When a surface O atom (bonded to 2 Hf, and to Al of the adsorbate; level with the adsorbate-free surface's top heavy atom) beside intact adsorbed AlMe3 on clean (-111) face of HfO2 in the monoclinic phase (adsorbed at a surface density of 0.76 × 10¹⁴ per cm²) is calculated with r2SCAN on r2SCAN+rVV10 geometries, the ground-state QTAIM charge of O is -1.42 e and the final-state partial charge on O from Bader analysis, including the charge of the core hole is -0.85 e.